r2SCAN+rVV10 run on InGaAs2(001) [zincblende (100)] with a KAuO2(010) overlayer finished: work of separation W_sep = 0.58 J/m2, shortest distance across the interface = 2.03 Å, interface dipole = -3.53 eV
r2SCAN meta-GGA run on V3B2 on 6H-SiC(000-1) finished: interfacial energy = 2.69 J/m2
dielectric-dependent PBE0 run on amorphous La0.9Sr0.1O1.45 on GaN (remark: a learned potential made the glass) finished: theoretical band gap of the dielectric = 4.709 eV
r2SCAN with HSE06 band edges run on interface between Ta2Si and Si(100), with S segregation (remark: this method failed its lab check) finished: electron barrier height = 0.29 eV, hole barrier height = 0.83 eV
r2SCAN+rVV10 run on Rh(111) on Pd2Si(0001) (Fe2P structure) (remark: this method failed its lab check) finished: work of separation W_sep = 3.62 J/m2, metal–substrate work of adhesion W_a (not exceeding 2σ_metal) = 3.62 J/m2, Young's contact angle = 69 deg
r2SCAN+rVV10 with HSE06 band edges run on Si(100)/LaCuOS(102) finished: E_v(Si) - E_v(LaCuOS) = 1.05 eV, E_c(Si) - E_c(LaCuOS) = -0.69 eV
r2SCAN meta-GGA run on Se substituting for Ge or Si at the NiSi0.5Ge0.5(010)/Si0.5Ge0.5(001) interface, areal density 1.62 × 10¹⁴ cm⁻² (remark: a nearly equal site gives another shift; an idealized interface; this method failed its lab check) finished: n-type Schottky barrier Φ_Bn = 0.52 eV, hole Schottky barrier height = 0.08 eV
r2SCAN+rVV10 run on P42/mnm MoO2(100) on P-31m SrSb2O6(10-11) (remark: this method failed a lab check: work of separation) finished: work of separation W_sep = 1.30 J/m2
r2SCAN meta-GGA run on Ga_Ge substitutional impurity at the PtGe2(100)∥Ge(001) interface, areal density 1.55 × 10¹⁴ cm⁻² (remark: the contact is strongly strained; an idealized interface; this method failed its lab check) finished: E_rel (replacing Ge, PtGe2 atomic layer 3, ref. main interface site) = 0.16 eV, energy at the Ge site in bulk PtGe2 relative to the main interface site = 0.16 eV
r2SCAN+rVV10 with HSE06 band edges run on 1L-MoTeS/1L-MoSSe (remark: this method failed a lab check: barrier for holes) finished: E_v(MoSSe) - E_v(MoTeS) = 0.590 eV
r2SCAN meta-GGA run on amorphous B0.7La0.3O1.5 on 4H-SiC (remark: a learned potential made the glass) finished: dielectric layer mass density = 3.626 g cm⁻³, electronic contribution to the insulator's dielectric constant = 2.807
r2SCAN+rVV10 run on Ru(0001) on N-ended Ta2N(0001) (ε-Fe2N structure) (remark: this method failed its lab check) finished: work of separation W_sep = 2.99 J/m2, metal–substrate work of adhesion W_a (not exceeding 2σ_metal) = 2.99 J/m2, Young's contact angle = 94 deg
r2SCAN meta-GGA run on interface between Sc5Si3 and 4H-SiC(000-1) finished: interfacial energy = 1.34 J/m2
r2SCAN+rVV10 run on Si2CN4(100) with an InTe(100) overlayer finished: shortest distance across the interface = 2.22 Å, interface dipole = -0.83 eV
r2SCAN with HSE06 band edges run on interface between LaRh2 and Si(100) (remark: this method failed its lab check) finished: electron barrier height = 0.52 eV, hole barrier height = 0.60 eV
r2SCAN+rVV10 run on Pnma Ir3Si4(100) on Pnma Sb2S3(100) (remark: this method failed a lab check: work of separation) finished: work of separation W_sep = 1.05 J/m2
r2SCAN meta-GGA run on Ag3In on 4H-SiC(0001) finished: interfacial energy = 1.83 J/m2
r2SCAN+rVV10 run on TiAl(101) on Ti-ended CaTiO3(010) (orthorhombic perovskite structure) finished: interfacial separation = 1.37 Å
r2SCAN+rVV10 run on CaMg2N2(0001) with an AlGaN2(010) [wurtzite (10-10)] overlayer finished: work of separation W_sep = 1.63 J/m2, shortest distance across the interface = 1.98 Å, interface dipole = 1.88 eV
r2SCAN meta-GGA run on interface between Sn and 3C-SiC(110) finished: interfacial energy = 1.99 J/m2
r2SCAN+rVV10 with HSE06 band edges run on film of Tl(10-10) on KF(100) (remark: this method failed a lab check: a barrier's change between two metals on one substrate) finished: electron barrier height = 3.27 eV, hole barrier height = 5.13 eV
r2SCAN with HSE06 band edges run on interface between AuIn2 and β-Ga2O3(001) (remark: this method failed its lab check) finished: electron barrier height = 1.05 eV, hole barrier height = 3.14 eV
r2SCAN+rVV10 run on CoAl(110) with a NbB(010) overlayer finished: work of separation W_sep = 4.37 J/m2, shortest distance across the interface = 2.49 Å, V_CPD = -0.70 eV
r2SCAN+rVV10 run on As2Se3(010) with a PdHg(101) overlayer finished: shortest distance across the interface = 2.55 Å, interface dipole = 0.09 eV
r2SCAN+rVV10 with HSE06 band edges run on Pbca HfO2(010) on F-43m AlP(110) finished: E_v(HfO2) - E_v(AlP) = -3.34 eV, E_c(HfO2) - E_c(AlP) = 0.40 eV
r2SCAN+rVV10 with HSE06 band edges run on monolayer WSi2N4 on Bi(01-12) (remark: this method failed a lab check: a barrier's change between two contacts, against spectra) finished: electron barrier height = 1.026 eV, hole barrier height = 1.668 eV
r2SCAN+rVV10 with HSE06 band edges run on I4/mmm SrO2(001) on Fm-3m K2PtCl6(100) finished: E_v(SrO2) - E_v(K2PtCl6) = 0.63 eV, E_c(SrO2) - E_c(K2PtCl6) = 2.41 eV
r2SCAN+rVV10 run on SrTiO3(110) with a NbSi2(10-10) overlayer (remark: this method failed a lab check: work of separation) finished: work of separation W_sep = 1.76 J/m2
r2SCAN+rVV10 run on Cu(111) on Si3N4(10−10) (β-silicon nitride structure) (remark: this method failed its lab check) finished: work of separation W_sep = 2.02 J/m2, metal–substrate work of adhesion W_a (not exceeding 2σ_metal) = 2.02 J/m2, Young's contact angle = 85 deg
r2SCAN+rVV10 with HSE06 band edges run on BeSe(100)/RuIn3(100) finished: E_v(BeSe) - E_v(RuIn3) = -1.06 eV, E_c(BeSe) - E_c(RuIn3) = 1.72 eV
r2SCAN+rVV10 with HSE06 band edges run on RuSi(110)/PbZrO3(100) finished: E_v(RuSi) - E_v(PbZrO3) = 1.26 eV, E_c(RuSi) - E_c(PbZrO3) = -1.58 eV
HSE06 + SOC run on Al0.875Ga0.125As0.6875P0.3125/InxGa1−xP (x = 0.4375) interface, coherently strained to (110)-oriented GaAs finished: E_c(In0.4375Ga0.5625P) - E_c(Al0.875Ga0.125As0.6875P0.3125) = 0.079 eV, E_v(Al0.875Ga0.125As0.6875P0.3125) - E_v(In0.4375Ga0.5625P) = -0.119 eV, theoretical band gap E_g of Al0.875Ga0.125As0.6875P0.3125 = 1.982 eV, theoretical band gap E_g of In0.4375Ga0.5625P = 1.942 eV